Calculated properties

When a nearest-neighbor Mg_Si–Mg_Si pair in alpha-quartz SiO2 [P3221] (charge state -2) is calculated with r²SCAN, the Bader effective charge of an individual Si atom at a distance of 3.9 Å from the defect center is 3.21 e and the Bader effective charge of an individual Si atom at a distance of 4.7 Å from the defect center is 3.20 e.

When a surface Si atom (bonded to 4 Si, and to Al of the adsorbate; 1.7 Å below the adsorbate-free surface's top heavy atom) beside intact adsorbed AlHMe2 on pristine p(2×2)-reconstructed Si(100) with buckled dimers (θ = 0.85 nm⁻²) is calculated with r2SCAN on r2SCAN+rVV10 geometries (remark: at best metastable, as a reacted form is lower), the ground-state q_Bader(Si) is -0.75 e and the final-state partial charge on Si from Bader analysis, including the charge of the core hole is -1.62 e.